LDA gives neutral molybdenum on the titanium site in BiMoTi2 [#123] (supercell size: 32 atoms) a density of states within about 0.4 eV of the Fermi level of 0.815 states/eV per atom. TM predicts that Pb3Nb2O8 [R-3m] has a hole mass (harmonic mean over directions) of 0.951 m_e. r²SCAN gives Zr substituting for Al in AlN [F-43m] (1 in 27) a substitution energy of 2.6 eV. PET-OMAD-S (machine-learned potential) gives Au3Ba2 [#166] a shear modulus (Hill average) of 14.49 GPa, a Young's modulus (Hill average) of 38.12 GPa, an elastic constant C11 of 69.31 GPa, an elastic constant C12 of 43.28 GPa, an elastic constant C13 of 23.77 GPa and an elastic constant C33 of 31.14 GPa. r²SCAN gives NbS [#164] a density of states within about 0.4 eV of the Fermi level of 0.605 states/eV per atom. r²SCAN gives Cu3Ag2Co2 [#12] (remark: doubtful: it includes the strain energy of another functional's geometry) an energy of formation of 0.2 eV/atom. r2SCAN+D3(BJ)-ATM gives Pd7ZrAs2(100) surface [#139] (8.1 Å thick film) a calculated band gap of 0.0 eV. HSE06 predicts that BeH2 [#122] has a calculated widest gap near the Fermi level of 5.854 eV and a calculated gap between filled and empty levels of 5.854 eV. HSE06 predicts that the (010) surface of Au6In3Sb2 [P21/c] (11.3 Å film) (remark: doubtful) has a density of states within about 0.2 eV of the Fermi level of 0.260 states/eV per atom. PBEsol gives the (110) surface of CmO2 [Fm-3m] (9.5 Å film) a largest spin moment on one atom of 5.724 μB. r²SCAN gives Ru3CoZr4Si4 [#2] an energy of formation of -0.9 eV/atom. r2SCAN+rVV10 predicts that Mo8Ta3(100) surface [#12] (11.3 Å thick film) has a density of states within about 0.2 eV of the Fermi level of 0.738 states/eV per atom. HSE06 predicts that a neutral vacant gold site in InZn3Au4 [#123] (supercell size: 32 atoms) has a density of states within about 0.4 eV of the Fermi level of 0.236 states/eV per atom. WC gives the (100) surface of BaNbRhAs2 [I-4m2] (12.2 Å film) a density of states within about 0.2 eV of the Fermi level of 0.583 states/eV per atom. WC predicts that Ni4Ti(110) surface [#87] (15.9 Å thick film) has a density of states within about 0.2 eV of the Fermi level of 1.197 states/eV per atom. HSE06 predicts that a neutral Se vacancy (site 2 of 3) in Pb5SnSe6 [P-3m1] (36-atom cell, from the pure elements) (remark: doubtful: it includes the strain energy of another functional's geometry) has a defect formation energy of 2.5 eV. PBEsol gives Ag3Cu2Ni6Ir [#71] an energy of formation of 0.2 eV/atom. PET-MAD-S 1.6 (machine-learned potential) gives HfTi2Mo9 [Immm] a shear modulus (Hill average) of 82.09 GPa, a Young's modulus (Hill average) of 213.7 GPa, a highest zone-centre vibration of the computed cell of 273.4 cm⁻¹, an energy of mixing from TiMo3 and HfMo3 in the Immm structure of 4.207 meV/atom, a Poisson's ratio (Hill average) of 0.302 and a longitudinal speed of sound in a polycrystal of 5.450 km/s. r2SCAN+D3(BJ) gives CrTe2I [#12] a calculated band gap of 0.3 eV. vdW-DF3-opt2 gives NiIrScMg(110) surface [#216] (8.8 Å thick film) (remark: doubtful: it includes the strain energy of another functional's geometry) a surface energy of 1.7 J/m2. r²SCAN gives cobalt on the nickel site in Cu2NiO4 [#70] (1 in every 4 substituted) a density of states within about 0.4 eV of the Fermi level of 0.296 states/eV per atom, a spin polarisation near the Fermi level of -63.12 %, a net spin moment of the cell of 8.996 μB and a largest spin moment on one atom of 2.758 μB. PBEsol gives PbSn3Ni8Yb4 [#123] (remark: doubtful: the average over energy may be far from the value at the Fermi level itself, and can even change the other way) a density of states within about 0.4 eV of the Fermi level of 3.640 states/eV per atom. PBEsol gives Ta3MoW4B4 [Amm2] a density of states within about 0.4 eV of the Fermi level of 0.421 states/eV per atom and an energy of mixing from TaWB and MoWB in the P4/mbm structure of -5.023 meV/atom. PBEsol predicts that chlorine on the oxygen site (next to 2 Cu and 1 V) in V2Cu2MgO8 [#12] (1 in every 16 substituted) (remark: not the ground state) has a mean distance from the doped site to its 3 nearest neighbours of 2.410 Å and a change in volume per atom of 0.766 %.